With DFT (PBEsol), we obtain for orthorhombic KAuSe(010) surface (Cmcm) (16.3 Å film) an E_vac − E_VBM of 4.43 eV.

With r2SCAN+rVV10, we obtain for tin replacing aluminum in a sheet of AlCl3 (1 in 8) an E_vac − E_VBM of 5.84 eV.

With HSE06 hybrid DFT, we obtain for monoclinic Ga3Al2As3Sb2(010) surface (Cm) (8.3 Å film) an E_vac − E_VBM of 5.31 eV.

Calculations on a (11-20) film of PbTe (about 11 Å thick, with Ge for the outermost Pb) with HSE06 hybrid DFT yield an E_vac − E_VBM of 4.79 eV.

With HLE16, we obtain for a sheet of orthorhombic HBiSe2O6 (Cmc21) (3 layers) (remark: doubtful) an E_vac − E_VBM of 6.71 eV.

With HSE06 hybrid DFT, we obtain for a (010) film of SrNiF4 (about 7 Å thick (on the ordered crystal's own axes), with H for the outermost F) an E_vac − E_VBM of 6.55 eV.

Calculations on orthorhombic InGaPAs(010) surface (Pmm2) (10.2 Å film) with r2SCAN meta-GGA yield an E_vac − E_VBM of 5.08 eV.

With optB88-vdW, we obtain for the (001) surface of Mg2CuAs2O8 (P-1) (18.6 Å film) an E_vac − E_VBM of 7.14 eV.

Calculations on the (010) surface of Cd2SeTe (Pmn21) (8.9 Å film) with TPSS yield an E_vac − E_VBM of 5.50 eV.

With HSE06 hybrid DFT, we obtain for the (110) surface of LaYSc2O6 (Pmn21) (9.3 Å film) an E_vac − E_VBM of 5.69 eV.

Calculations on tetragonal BaSr3S4(110) surface (P4/mmm) (9.1 Å film) with HISS yield an E_vac − E_VBM of 5.26 eV.

Calculations on monoclinic BeP2(001) surface (P21/c) (6.9 Å film) with r2SCAN meta-GGA yield an E_vac − E_VBM of 5.24 eV.

Calculations on monoclinic YS2(001) surface (P21/c) (3.9 Å film) with HSE06 hybrid DFT yield an E_vac − E_VBM of 6.94 eV.

Calculations on the (100) surface of ScTaCo2Bi2 (Pmn21) (8.6 Å film) with DFT (PBEsol) yield an E_vac − E_VBM of 4.14 eV.

With DFT (PBEsol), we obtain for orthorhombic LiAlSe2(010) surface (Pna21) (4.1 Å film) an E_vac − E_VBM of 6.05 eV.

With DFT (PBEsol), we obtain for orthorhombic KCd2F5(100) surface (Immm) (3.5 Å film) an E_vac − E_VBM of 6.95 eV.

Calculations on tetragonal AgCuIn2Se4(100) surface (I-42m) (14.8 Å film) with HLE16 yield an E_vac − E_VBM of 6.82 eV.

With HSE06 hybrid DFT, we obtain for monoclinic BaAgI3(001) surface (C2/m) (15.2 Å film) an E_vac − E_VBM of 5.95 eV.

Calculations on orthorhombic Cs2Sb(010) surface (Pnma) (9.5 Å film) with HSE06 hybrid DFT (remark: doubtful) yield an E_vac − E_VBM of 1.39 eV.

With DFT (PBEsol), we obtain for tetragonal NiAlNO(101) surface (P4/nmm) (9.4 Å film) an E_vac − E_VBM of 4.32 eV.

Calculations on the (110) surface of Cs2SeCl6 (Fm-3m) (3.6 Å film) with r2SCAN meta-GGA yield an E_vac − E_VBM of 6.89 eV.

Calculations on orthorhombic BaAg2GeS4(001) surface (I222) (4.0 Å film) with DFT-LDA yield an E_vac − E_VBM of 5.89 eV.

Calculations on a (100) film of CsAgBr2 (about 10 Å thick, with Li for the outermost Ag) with vdW-DF3-opt1 yield an E_vac − E_VBM of 5.41 eV.

Calculations on rhombohedral TlAsTe2(11-20) surface (R3m) (8.3 Å film) with BEEF-vdW yield an E_vac − E_VBM of 4.82 eV.